Relaxed structures from a DFT study of an O vacancy near the interface of amorphous La2O3 on amorphous HfO2

They can include metastable forms and reference structures, such as a clean host or a free molecule. Learned potentials proposed many of the starting structures, and made any amorphous part.

A periodic cell (Hf80La72O267, charge +2), relaxed in HSE06:
419
Lattice="11 11 0 -11 11 0 0 0 24.8596" pbc="T T T"
La 1.969 9.237 0.047
La -8.986 9.196 0.122
O 4.46 6.183 0.307
Hf -1.377 7.114 0.302
La 1.249 15.712 0.274
O 4.453 17.172 0.302
O -2.707 13.231 0.422
O 8.3 13.201 0.371
Hf -1.279 18.173 0.358
La 1.099 4.766 0.484
O 0.516 7.515 0.803
La 7.573 10.594 0.873
O -10.227 10.846 0.925
O 0.772 10.916 0.873
O 0.632 18.396 0.88
La -3.345 10.496 0.976
La 4.404 12.957 1.106
La -6.507 12.936 1.155
La -3.415 15.469 1.419
O -2.095 19.605 1.426
La -3.379 4.336 1.499
O -2.186 8.442 1.493
O 5.936 8.658 1.528
O 0.333 14.088 1.495
O 0.325 2.929 1.585
O -1.39 5.52 1.572
O -5.081 8.584 1.58
O -1.511 16.731 1.758
O 2.879 8.577 2.025
O -8.073 8.61 2.086
O -4.886 11.568 2.349
O 6.04 11.641 2.283
O 3.79 14.776 2.395
O -6.644 14.701 2.566
La 4.029 5.956 2.762
La 4.074 16.956 2.844
O 1.551 5.622 2.892
La -10.106 11.786 3.025
La 0.802 11.771 2.986
O -4.577 16.874 3.003
O -4.583 5.711 3.076
La 0.815 7.867 3.191
La 4.581 9.784 3.172
O 3.276 11.804 3.169
O -7.63 11.859 3.217
La -6.376 9.77 3.267
O -1.52 11.172 3.276
La 0.871 18.989 3.345
La -3.191 18.792 3.366
La -3.286 7.68 3.501
O -2.828 14.6 3.493
O -2.81 3.47 3.575
O 9.63 11.269 3.57
La -0.32 15.315 3.647
La -0.363 4.138 3.671
O 1.641 16.892 3.762
La -3.305 12.372 3.971
La 7.604 12.209 4.051
O -1.173 7.733 4.438
O 1.093 9.93 4.406
O 6.686 9.47 4.479
O -9.806 9.997 4.514
O 1.009 13.582 4.51
O -1.199 18.893 4.48
O 1.169 2.6 4.582
O -4.389 9.332 4.599
La 3.505 13.737 4.551
La -7.384 13.754 4.638
O 4.186 5.103 5.014
O 3.959 8.347 5.028
La -4.423 15.677 5.024
O 4.303 15.929 5.036
O -7.114 8.24 5.072
La -4.399 4.515 5.293
O 5.812 13.271 5.295
O -5.048 13.41 5.418
La -1.056 10.015 5.624
La 9.951 10.093 5.707
O -0.881 15.394 5.827
O -3.632 17.676 5.795
O -0.786 4.328 5.893
O -3.632 6.633 5.861
O -2.346 11.911 6.099
La 2.703 10.384 6.169
O 8.428 11.827 6.235
La -8.258 10.421 6.282
La 2.62 17.382 6.312
La 5.824 8.388 6.453
La 2.828 6.386 6.618
La -1.312 6.49 6.629
O 0.813 7.453 6.55
La -5.315 8.196 6.613
La -1.359 17.557 6.634
O 0.71 18.614 6.586
O 2.844 12.931 6.731
O -8.008 12.885 6.841
La 0.52 13.645 6.872
La 0.659 2.623 6.952
O 5.078 10.498 7.128
O 0.656 10.736 7.115
O -10.352 10.864 7.181
O -5.83 10.457 7.267
La -4.244 12.127 7.351
La 6.576 12.267 7.44
O -1.737 8.788 7.586
O 1.724 15.53 7.645
O -1.847 19.79 7.689
O 1.801 4.506 7.784
O 3.161 8.599 7.834
O -7.898 8.74 7.9
O 4.329 16.859 7.871
O 6.499 14.566 7.965
O 4.533 5.577 8.102
La 3.931 14.511 8.236
La 0.703 8.798 8.507
La -7.02 14.338 8.522
La 0.688 19.883 8.553
O -4.584 14.002 8.668
O -1.373 16.792 8.894
O -1.371 5.991 8.965
O 5.956 8.139 9.123
O -5.058 8.083 9.154
O 0.427 13.396 9.302
O 0.528 2.259 9.353
La 4.387 9.972 9.358
La -6.609 9.976 9.507
O -3.445 11.197 9.491
O 7.397 11.249 9.537
La -3.247 4.777 9.607
La -2.875 8.906 9.613
O 4.46 12.376 9.555
La -3.34 15.822 9.602
La 8.07 8.995 9.7
La 0.63 4.938 9.949
La 0.652 15.951 9.868
La 4.127 6.656 10.046
O 1.821 7.026 9.998
O 2.131 10.319 9.964
La 4.013 17.629 9.959
O 1.726 18.102 10.029
O -8.895 10.325 10.063
La -1.216 11.929 10.24
La 9.682 11.996 10.206
O -6.644 12.265 10.167
O -0.689 9.574 10.345
O 2.882 14.988 10.332
O -0.726 20.62 10.4
O -1.837 3.325 10.543
O 2.818 3.849 10.505
La 2.175 12.47 10.602
O -2.258 14.133 10.609
La -8.957 12.414 10.837
La -4.525 12.921 11.063
O 5.89 15.084 11.131
O -5.197 15.236 11.163
La 6.083 12.771 11.335
O -7.093 8.536 11.588
O 3.975 8.626 11.587
La 1.383 8.834 11.738
O -3.042 16.837 11.81
La 1.342 19.815 11.762
O -3.026 5.684 11.887
O -3.39 9.297 12.081
O 8.317 12.18 12.141
O 0.026 1.324 12.243
O 0.124 12.457 12.182
O -0.148 7.128 12.347
O 7.677 9.505 12.326
O -2.563 12.019 12.259
O 4.378 16.855 12.333
O 0.944 4.68 12.438
O 4.414 5.962 12.385
O 3.807 12.642 12.368
O 0.924 15.686 12.404
O -0.172 18.139 12.389
La 3.181 4.021 12.789
La 3.09 14.894 12.782
La -1.468 3.269 12.885
Hf -4.669 5.084 12.868
La -1.443 14.277 12.869
Hf -4.624 16.175 12.859
La -2.297 7.536 13.036
O -8.817 10.941 13.1
La -2.289 18.647 13.123
O 1.984 10.663 13.223
Hf -6.767 7.632 13.322
O -3.862 14.244 13.282
Hf 4.269 7.761 13.369
O -5.117 11.585 13.381
O 7.154 14.254 13.379
Hf -3.208 10.671 13.487
O 2.267 7.491 13.575
Hf 8.01 10.954 13.616
O 6 11.737 13.594
O -4.784 7.118 13.654
O 6.268 7.207 13.687
O 2.234 18.536 13.655
Hf 0.767 6.19 13.82
Hf 0.749 17.178 13.854
O -1.159 10.015 14.02
Hf 3.771 11.381 14.011
Hf 0.348 11.605 14.04
Hf 0.371 0.586 14.127
O 9.871 9.88 14.14
O -6.861 13.211 14.079
Hf -7.14 11.222 14.177
O -1.431 1.501 14.545
O -6.496 9.346 14.459
O 4.396 9.48 14.474
O 1.598 13.183 14.539
O 5.165 15.322 14.484
O -5.721 15.474 14.506
O 1.255 2.27 14.654
O -0.445 4.604 14.721
O -1.105 12.881 14.69
O -0.379 15.573 14.717
Hf -4.887 13.359 14.767
O 2.371 5.032 14.881
O -3.122 5.82 14.856
O 2.37 16.01 14.886
O -3.064 16.822 14.851
O -0.677 7.293 15.013
Hf 6.272 13.404 14.995
O -0.662 18.256 15.038
O -3.264 8.925 15.059
O 4.239 12.919 15.147
O -3.436 11.814 15.355
O -6.525 7.046 15.543
O 4.476 7.062 15.493
O 7.673 8.913 15.482
Hf -4.365 7.243 15.725
O 7.471 11.704 15.671
Hf 6.588 7.084 15.767
O -8.308 10.712 15.831
Hf 1.139 14.575 15.843
O 2.715 10.843 15.942
Hf 1.053 3.718 15.966
Hf -1.331 9.058 15.955
O -2.976 3.222 16.072
Hf 4.109 4.901 16.099
Hf -1.586 5.612 16.131
O -0.055 10.992 16.135
O -5.931 11.564 16.105
O -2.866 14.383 16.104
Hf -1.273 19.904 16.071
O -10.995 11.001 16.203
Hf 4.142 15.87 16.161
Hf -1.605 16.337 16.207
Hf -7.08 8.943 16.404
Hf 3.947 9.103 16.464
O 5.122 10.978 16.603
Hf -1.731 12.523 16.586
Hf 9.252 12.434 16.652
O -5.682 14.054 16.685
O 2.877 3.359 16.778
O 0.408 5.666 16.887
O 5.442 14.065 16.912
O 2.886 14.42 16.857
O 0.361 16.659 16.937
O -2.425 7.314 16.964
O -5.16 8.785 17.009
Hf 6.841 10.206 17.073
Hf -4.278 10.756 17.095
O -2.301 18.114 17.078
O -0.305 2.845 17.202
O 2.203 8.36 17.237
O 5.765 8.406 17.246
Hf 3.752 12.511 17.199
O -0.303 13.957 17.167
O -5.063 16.52 17.233
O -5.077 5.623 17.261
O -2.311 10.401 17.283
O 2.235 19.331 17.292
Hf -7.266 12.605 17.375
Hf 1.403 10.345 17.537
O 8.84 10.456 17.456
O 3.363 6.003 17.641
Hf -9.552 10.312 17.557
O -0.232 9.016 17.714
O 3.344 17.013 17.68
O -0.157 19.937 17.747
O -3.547 12.591 17.817
Hf -3.985 14.618 17.768
Hf 7.138 14.675 17.859
O -2.252 4.971 17.992
O 1.802 12.384 18.002
O -7.383 10.398 18.132
O -9.163 12.332 18.104
O -2.322 15.815 18.118
O 7.961 12.84 18.239
Hf 1.457 6.575 18.312
O 3.425 10.311 18.296
Hf 1.409 17.531 18.334
O -1.157 12.143 18.931
O 1.451 4.478 19.002
Hf -6.17 6.198 19.017
Hf 4.846 6.226 18.987
O 6.247 10.291 19.017
O -4.783 10.382 19.027
Hf 0.558 13.639 19.146
O 1.412 15.487 19.055
Hf 0.536 2.629 19.215
Hf -2.117 6.54 19.226
O -2.542 8.51 19.243
O 8.463 8.488 19.221
Hf -1.234 10.058 19.248
O -6.404 12.71 19.174
O 4.6 12.668 19.158
Hf -2.132 17.493 19.19
O -0.861 1.018 19.284
Hf 9.854 9.984 19.345
O -0.134 6.944 19.612
O -10.037 10.248 19.564
O 0.785 10.492 19.551
O -4.16 6.514 19.703
O -4.154 17.493 19.686
O -0.157 17.939 19.679
O 4.478 4.512 19.844
O -3.943 14.221 19.774
Hf 4.456 10.767 19.944
O 7.015 14.407 19.865
O 4.425 15.512 19.875
O -6.235 7.978 20.007
Hf -6.561 10.761 19.99
O 2.74 6.613 20.071
O 4.787 7.925 20.077
O 2.746 17.599 20.143
Hf -4.331 8.636 20.156
Hf 6.689 8.615 20.183
O -1.079 3.329 20.32
Hf 8.442 12.842 20.381
O -1.021 14.246 20.381
Hf -2.543 12.846 20.507
Hf 2.44 4.666 20.837
O 8.44 10.709 20.802
O -2.504 10.78 20.819
O 1.724 13.582 20.839
Hf 5.259 13.816 20.798
O 1.706 2.619 20.881
Hf -5.713 13.843 20.863
Hf 2.432 15.639 20.873
O -7.858 9.62 21.131
O 3.084 9.624 21.061
O -0.679 9.104 21.195
O -1.929 5.901 21.267
O -1.927 16.836 21.314
O -0.647 20.124 21.258
O 5.677 9.906 21.421
O -5.282 9.954 21.42
Hf 1.176 9.964 21.424
O 0.652 5.21 21.492
Hf -9.775 9.948 21.495
O 0.647 16.207 21.54
O 4.113 12.027 21.662
O -6.861 12.056 21.654
O -4.293 12.675 21.741
O 6.706 12.667 21.669
Hf -7.401 7.625 21.846
Hf 3.614 7.678 21.83
O 7.601 7.944 21.823
O -3.451 7.977 21.808
Hf -0.167 7.029 21.931
Hf -0.181 18.024 21.936
O -7.276 14.491 22.075
O 3.738 14.471 22.057
Hf -0.859 4.035 22.296
Hf -0.88 15.057 22.314
O 6.115 15.236 22.314
O -4.884 15.258 22.271
O -1.898 2.195 22.42
O 1.533 8.144 22.404
O 1.548 19.122 22.434
Hf -3.654 5.954 22.459
O -1.91 13.192 22.457
Hf -3.642 16.953 22.512
O 3.02 5.863 22.555
Hf -2.418 9.573 22.563
Hf 8.591 9.574 22.556
O 2.986 16.824 22.635
O -5.634 6.693 22.666
O 5.394 6.715 22.7
O -9.873 11.431 22.729
O 1.098 11.404 22.706
Hf 2.482 12.988 22.828
Hf -8.536 13.049 22.893
Hf 5.02 10.741 23.13
Hf -5.967 10.739 23.159
O 0.643 3.116 23.414
O -2.599 4.415 23.379
O -1.284 8.098 23.354
O 0.656 14.116 23.377
O -2.612 15.398 23.447
O -1.255 19.095 23.378
Hf 7.282 13.591 23.497
Hf 4.482 4.788 23.636
O -0.38 5.764 23.641
O 4.111 8.85 23.631
Hf -3.739 13.571 23.575
Hf 4.526 15.763 23.633
O -6.87 8.85 23.655
O -0.386 16.749 23.69
O -4.277 9.453 23.845
O 6.715 9.47 23.814
O -1.906 10.745 24.003
O 9.098 10.752 23.983
O -7.588 11.627 24.142
O 3.39 11.584 24.141
O 6.073 12.01 24.225
O -4.909 11.976 24.291
O -3.575 6.638 24.407
O 3.092 14.385 24.392
O 3.072 3.465 24.476
O -3.568 17.65 24.458
La -0.494 1.423 24.63
Hf -5.301 7.761 24.65
Hf 5.701 7.777 24.626
La -0.524 12.466 24.629
O -5.126 14.65 24.74
O 5.885 14.644 24.797

A periodic cell (Hf80La72O267, charge +1, net moment 1 μB), relaxed in HSE06:
419
Lattice="11 11 0 -11 11 0 0 0 24.8596" pbc="T T T"
La -9.005 9.204 0.099
La 1.979 9.232 0.075
La 1.21 15.712 0.247
O 4.463 6.171 0.302
Hf -1.377 7.123 0.317
O 4.422 17.168 0.305
Hf -1.295 18.165 0.331
O -2.708 13.215 0.355
O 8.279 13.181 0.37
La 1.114 4.756 0.47
O 0.512 7.529 0.82
La -3.369 10.505 0.932
La 7.566 10.586 0.856
O -10.252 10.846 0.912
O 0.756 10.908 0.865
O 0.616 18.399 0.854
La -6.502 12.93 1.127
La 4.399 12.947 1.091
La -3.392 15.414 1.386
O -2.111 19.59 1.409
La -3.388 4.337 1.478
O -2.193 8.47 1.484
O 5.93 8.633 1.531
O 0.32 14.075 1.477
O 0.311 2.932 1.569
O -1.416 5.546 1.604
O -5.093 8.584 1.579
O -1.498 16.704 1.72
O 2.882 8.565 2.043
O -8.093 8.628 2.065
O -4.889 11.569 2.327
O 6.034 11.623 2.271
O 3.818 14.752 2.402
O -6.683 14.69 2.544
La 4.038 5.944 2.75
La 4.063 16.939 2.844
O 1.552 5.611 2.891
La -10.109 11.774 3.013
La 0.796 11.76 2.978
O -4.565 16.836 2.979
O -4.591 5.704 3.067
La 0.823 7.854 3.217
La 4.586 9.777 3.18
O -7.636 11.843 3.216
O 3.274 11.791 3.151
La -6.385 9.76 3.253
La -3.201 18.77 3.349
La 0.861 18.975 3.317
O -1.498 11.17 3.357
La -3.282 7.675 3.474
O -2.829 14.548 3.473
O -2.819 3.461 3.56
O 9.631 11.26 3.56
La -0.32 15.292 3.63
La -0.372 4.13 3.656
O 1.631 16.876 3.722
La 7.604 12.201 4.037
La -3.327 12.327 3.997
O -1.179 7.738 4.435
O 1.095 9.926 4.415
O 6.69 9.453 4.473
O -9.813 9.981 4.499
O 1.019 13.575 4.502
La 3.512 13.715 4.547
O -1.205 18.879 4.458
O 1.157 2.587 4.567
O -4.377 9.333 4.578
La -7.396 13.749 4.621
O 4.198 5.094 5.006
O -7.101 8.203 5.039
O 3.963 8.337 5.04
La -4.412 15.652 5.003
O 4.296 15.914 5.035
La -4.4 4.504 5.27
O 5.816 13.256 5.29
O -5.062 13.401 5.42
La -1.067 10.007 5.638
La 9.945 10.077 5.696
O -3.627 6.617 5.839
O -0.889 15.377 5.811
O -3.634 17.657 5.774
O -0.796 4.311 5.881
O -2.388 11.88 6.141
La 2.693 10.364 6.179
O 8.426 11.814 6.216
La -8.269 10.412 6.261
La 2.63 17.382 6.322
O 0.809 7.444 6.532
La 5.84 8.372 6.457
La 2.835 6.378 6.616
La -1.312 6.471 6.616
La -5.295 8.189 6.582
La -1.361 17.544 6.616
O 0.704 18.601 6.572
O 2.845 12.915 6.73
O -8.025 12.867 6.806
La 0.657 2.606 6.944
La 0.531 13.639 6.863
O 5.084 10.474 7.137
O 0.641 10.712 7.134
O -5.852 10.428 7.21
O -10.357 10.848 7.175
La -4.288 12.122 7.381
La 6.582 12.251 7.439
O -1.768 8.757 7.622
O 1.719 15.514 7.637
O -1.871 19.782 7.668
O 1.81 4.483 7.763
O 3.12 8.603 7.828
O -7.913 8.702 7.867
O 4.322 16.829 7.881
O 6.502 14.542 7.981
O 4.511 5.58 8.111
La 3.933 14.492 8.243
La 0.685 8.761 8.516
La -7.041 14.323 8.5
La 0.684 19.857 8.549
O -4.561 14.017 8.691
O -1.333 5.95 8.931
O -1.357 16.818 8.877
O -5.048 8.078 9.127
O 5.956 8.141 9.118
O 0.453 13.375 9.295
O 0.58 2.278 9.366
La 4.365 9.921 9.358
La -6.612 9.933 9.458
O -3.462 11.156 9.484
O 7.452 11.29 9.54
La -3.217 4.779 9.602
La -2.881 8.887 9.645
O 4.464 12.338 9.564
La -3.325 15.843 9.613
La 8.07 9.015 9.687
O -6.615 12.237 9.948
La 0.628 15.926 9.86
La 0.621 4.865 9.959
O 1.802 7.01 10.019
O 2.11 10.289 9.981
La 3.998 17.609 9.966
O 1.715 18.078 10.022
La 4.089 6.572 10.099
O -8.886 10.282 10.064
La -1.236 11.936 10.192
La 9.742 12.017 10.233
O 2.898 14.997 10.34
O -0.715 9.568 10.361
O -0.727 20.633 10.385
O 2.862 3.875 10.532
O -1.742 3.398 10.584
La 2.168 12.433 10.617
O -2.133 14.23 10.604
La -8.872 12.362 10.872
La -4.614 12.939 11.074
O 5.93 15.052 11.128
O -5.188 15.241 11.172
La 6.105 12.751 11.316
O -7.083 8.524 11.576
O 3.948 8.572 11.588
La 1.352 8.818 11.744
O -3.135 5.897 11.769
O -3.138 16.946 11.765
La 1.335 19.817 11.772
O -2.609 12.104 12.135
O 8.348 12.211 12.152
O 0.116 12.352 12.182
O 0.069 1.33 12.27
O -3.382 9.472 12.307
O 7.688 9.558 12.327
O 4.41 16.846 12.321
O 4.363 5.906 12.447
O -0.197 7.126 12.379
O 3.808 12.632 12.363
O 0.915 15.651 12.389
O -0.211 18.122 12.371
O 0.948 4.677 12.464
Hf -4.638 5.111 12.829
La 3.112 14.896 12.768
La -1.387 3.242 12.927
La 3.124 3.933 12.863
La -1.396 14.215 12.857
Hf -4.638 16.183 12.869
La -2.333 7.635 13.099
O -8.855 10.866 13.137
La -2.325 18.682 13.106
O 2.009 10.668 13.247
Hf -6.772 7.631 13.328
O -3.805 14.317 13.31
Hf 4.225 7.729 13.379
O 7.203 14.3 13.382
O -5.054 11.79 13.51
O 2.219 7.522 13.61
Hf -3.029 10.913 13.589
Hf 8.06 10.989 13.637
O 6.014 11.765 13.6
O 2.218 18.469 13.59
O -4.78 7.149 13.678
O 6.232 7.223 13.69
Hf 0.738 6.197 13.844
Hf 0.721 17.149 13.807
Hf 3.83 11.368 14.005
O -1.194 9.889 14.114
Hf -7.075 11.282 14.1
Hf 0.377 11.564 14.094
O -1.105 20.881 14.143
Hf 0.446 0.594 14.175
O -6.584 9.355 14.441
O 4.413 9.46 14.463
O -1.424 12.534 14.532
O 5.192 15.348 14.469
O -5.77 15.382 14.505
O -1.396 1.499 14.569
O 1.306 2.323 14.641
O 1.333 13.246 14.602
O -0.413 4.585 14.746
O -0.429 15.55 14.706
O -3.106 5.828 14.846
O -3.118 16.839 14.836
O 2.382 5.055 14.915
Hf -4.739 13.465 14.902
O 2.368 15.996 14.861
O -0.708 7.253 15.038
O -6.853 13.027 14.984
Hf 6.268 13.441 14.966
O -0.7 18.227 15.032
O 4.179 12.978 15.08
O -3.39 8.967 15.428
O 7.658 8.969 15.444
O -6.558 7.01 15.486
O 4.463 7.062 15.504
O -3.553 11.766 15.614
O 7.491 11.767 15.665
Hf -4.451 7.106 15.753
Hf 6.566 7.135 15.764
O -8.335 10.819 15.851
O 2.718 10.87 15.927
Hf 1.106 14.676 15.943
Hf 1.112 3.739 16.01
O -2.957 14.306 16.037
O -2.945 3.3 16.079
Hf 4.123 4.911 16.139
Hf -1.314 8.952 16.058
Hf 4.112 15.865 16.12
Hf -1.614 16.446 16.139
Hf -1.284 19.932 16.069
O -0.016 0.031 16.216
Hf -1.614 5.473 16.163
O -0.035 11 16.165
Hf -7.082 9.038 16.423
Hf 3.946 9.113 16.449
O -5.931 11.016 16.37
O 5.121 11.032 16.522
Hf -1.742 12.444 16.616
Hf 9.276 12.451 16.692
O -5.552 13.982 16.843
O 2.918 3.433 16.871
O 0.392 5.675 16.909
O 5.432 14.03 16.873
O 2.878 14.414 16.863
O 0.388 16.63 16.885
O -2.344 7.209 17.046
Hf -4.206 10.271 17
Hf 6.831 10.265 17.046
O -2.322 18.192 17.05
O -0.319 2.909 17.184
O -5.077 5.564 17.203
O 2.217 8.373 17.205
O -5.267 8.45 17.206
O 5.766 8.459 17.225
Hf -7.236 12.543 17.169
Hf 3.753 12.521 17.179
O -0.324 13.868 17.156
O -5.079 16.56 17.223
O 2.205 19.348 17.209
O -2.21 10.447 17.406
O 8.826 10.437 17.431
Hf 1.426 10.342 17.548
Hf -9.559 10.342 17.563
O 3.341 17.017 17.64
O 3.345 6.042 17.657
O -0.183 8.953 17.728
O -0.162 19.951 17.746
Hf -3.898 14.639 17.843
Hf 7.101 14.66 17.863
O -2.258 4.896 18.049
O -9.142 12.377 18.03
O -2.267 15.882 18.029
O 1.834 12.36 18.055
O -7.507 10.318 18.221
O -3.088 12.812 18.183
O 7.878 12.81 18.213
Hf 1.43 6.607 18.324
O 3.475 10.307 18.274
Hf 1.423 17.553 18.306
O -4.786 10.319 18.948
O 1.423 4.502 19.013
Hf -6.17 6.241 18.972
Hf 4.831 6.232 18.992
O 6.248 10.308 18.995
O 1.418 15.497 19.016
O -0.899 1.058 19.103
O -6.403 12.686 19.126
O 4.611 12.686 19.145
Hf 0.573 2.627 19.185
Hf -2.126 6.521 19.206
O -2.535 8.501 19.228
O 8.471 8.501 19.234
O -0.89 12.032 19.176
Hf 0.56 13.617 19.167
Hf -2.124 17.516 19.182
Hf -1.16 9.998 19.333
Hf 9.845 10.015 19.324
O -4.163 6.521 19.628
O -10.078 10.335 19.573
O 0.92 10.274 19.561
O -0.154 17.935 19.638
O -0.15 6.965 19.654
O -4.157 17.506 19.655
O -3.995 14.39 19.846
O 4.449 15.55 19.843
O 4.427 4.542 19.86
Hf -6.551 10.79 19.936
Hf 4.468 10.789 19.942
O 7.03 14.425 19.869
O 2.709 6.637 20.096
O -6.222 7.931 20.086
O 4.778 7.931 20.086
Hf -4.327 8.638 20.14
O 2.716 17.625 20.09
Hf 6.679 8.62 20.158
O -1.051 3.29 20.329
Hf -2.571 12.844 20.343
O -1.077 14.302 20.298
Hf 8.44 12.865 20.356
Hf 2.424 4.671 20.843
O -2.559 10.734 20.777
O 8.493 10.763 20.791
O 1.714 13.607 20.842
Hf -5.756 13.835 20.805
Hf 5.262 13.84 20.791
Hf 2.431 15.667 20.832
O 1.711 2.613 20.865
O -7.859 9.635 21.124
O 3.151 9.651 21.154
O -0.65 20.113 21.23
O -1.94 5.87 21.288
O -0.669 9.13 21.258
O -1.936 16.861 21.281
O -5.278 9.969 21.388
O 5.731 9.951 21.401
O 0.636 5.208 21.507
Hf 1.222 9.945 21.473
Hf -9.773 9.951 21.481
O 0.643 16.208 21.509
O -6.886 12.054 21.648
O -4.303 12.673 21.647
O 6.71 12.685 21.645
O 4.123 12.057 21.653
Hf -7.396 7.643 21.843
Hf 3.61 7.652 21.847
O -3.461 7.954 21.794
O 7.578 7.952 21.806
Hf -0.185 7.022 21.944
Hf -0.182 18.024 21.922
O 3.734 14.499 22.031
O -7.286 14.488 22.069
Hf -0.871 4.032 22.301
Hf -0.901 15.038 22.25
O -4.902 15.244 22.285
O 6.123 15.239 22.314
O -1.914 2.203 22.419
O 1.533 8.132 22.435
O -1.912 13.188 22.396
O 1.54 19.122 22.42
Hf -3.645 5.952 22.5
Hf -2.449 9.573 22.539
Hf 8.588 9.575 22.53
Hf -3.655 16.944 22.482
O 3.004 5.848 22.577
O 2.988 16.837 22.596
O -5.628 6.68 22.7
O 5.384 6.703 22.689
O -9.887 11.424 22.725
O 1.1 11.437 22.692
Hf 2.483 13.01 22.816
Hf -8.535 13.035 22.878
Hf -5.988 10.732 23.12
Hf 5.003 10.723 23.113
O -1.344 8.058 23.347
O 0.64 3.11 23.404
O -2.599 4.407 23.424
O 0.641 14.13 23.352
O -2.614 15.394 23.397
O -1.262 19.107 23.36
Hf -3.737 13.566 23.482
Hf 7.27 13.584 23.488
Hf 4.487 4.764 23.632
O -6.884 8.839 23.637
O 4.118 8.833 23.646
Hf 4.516 15.773 23.621
O -0.375 5.759 23.666
O -0.402 16.756 23.656
O -4.299 9.44 23.833
O 6.706 9.458 23.81
O -1.903 10.721 23.984
O 9.084 10.752 23.96
O -7.601 11.609 24.138
O 3.38 11.583 24.125
O -4.913 11.975 24.224
O 6.06 11.997 24.2
O -3.592 6.628 24.449
O 3.079 14.392 24.377
O -3.563 17.636 24.43
O 3.071 3.441 24.47
La -0.508 1.425 24.617
Hf 5.707 7.761 24.623
La -0.53 12.459 24.577
Hf -5.321 7.753 24.653
O -5.122 14.629 24.736
O 5.868 14.64 24.784
